DFT results

B20 cobalt monosilicide was studied in PBEsol+DMFT, where its largest local d moment surviving at long times in the paramagnet equals 0.071 Bohr magnetons, its largest instantaneous d-shell magnetic moment equals 1.314 Bohr magnetons and its mass enhancement m*/m equals 1.270.
Within PBEsol+DMFT, Co2Ni3Ag (space group P4/mmm) is found to have a largest local d moment surviving at long times in the paramagnet of 1.297 Bohr magnetons, a largest instantaneous d-shell magnetic moment of 1.754 Bohr magnetons and a mass enhancement m*/m of 3.105.
Within PBEsol+DMFT, Mn3 Mo1 S8 (space group R-3m) is found to have a largest local d moment surviving at long times in the paramagnet of 2.965 Bohr magnetons and a largest instantaneous d-shell magnetic moment of 3.233 Bohr magnetons.
Within PBEsol+DMFT, Al2 Pt2 Ta1 V1 (space group P-4m2) is found to have a largest local d moment surviving at long times in the paramagnet of 0.089 Bohr magnetons and a largest instantaneous d-shell magnetic moment of 1.935 Bohr magnetons.
Be1 Mn2 O3 (space group Imm2) was studied in PBEsol+DMFT (remark: not the ground state), where its largest local d moment surviving at long times in the paramagnet equals 4.803 Bohr magnetons and its largest instantaneous d-shell magnetic moment equals 4.823 Bohr magnetons.
Within PBEsol+DMFT, Ni1 Pd4 (space group I4/mmm) (-2% uniaxial strain along [110]) is found to have a largest local d moment surviving at long times in the paramagnet of 0.663 Bohr magnetons, a largest instantaneous d-shell magnetic moment of 1.070 Bohr magnetons and a mass enhancement m*/m of 1.636.
CaIrCoSi2 (space group I-4m2) was studied in PBEsol+DMFT, where its largest local d moment surviving at long times in the paramagnet equals 0.070 Bohr magnetons, its largest instantaneous d-shell magnetic moment equals 1.355 Bohr magnetons and its mass enhancement m*/m equals 1.123.
Lu1 Mn2 Si2 (space group I4/mmm) was studied in PBEsol+DMFT, where its largest local d moment surviving at long times in the paramagnet equals 1.723 Bohr magnetons and its largest instantaneous d-shell magnetic moment equals 2.477 Bohr magnetons.
L12 MnNi3 (space group Pm-3m) was studied in PBEsol+DMFT, where its largest local d moment surviving at long times in the paramagnet equals 3.442 Bohr magnetons and its largest instantaneous d-shell magnetic moment equals 3.622 Bohr magnetons.
Mo4InC2As (space group P-6m2) (on the lattice of V4InC2As) was studied in PBEsol+DMFT, where its largest local d moment surviving at long times in the paramagnet equals 0.106 Bohr magnetons, its largest instantaneous d-shell magnetic moment equals 1.741 Bohr magnetons and its mass enhancement m*/m equals 1.097.
Mo1 S6 V2 (space group R-3) was studied in PBEsol+DMFT, where its largest local d moment surviving at long times in the paramagnet equals 0.352 Bohr magnetons, its largest instantaneous d-shell magnetic moment equals 1.847 Bohr magnetons and its mass enhancement m*/m equals 1.307.
Within PBEsol+DMFT, Ge4 Hf1 Ti1 (space group Amm2) is found to have a largest local d moment surviving at long times in the paramagnet of 0.082 Bohr magnetons, a largest instantaneous d-shell magnetic moment of 1.629 Bohr magnetons and a mass enhancement m*/m of 1.068.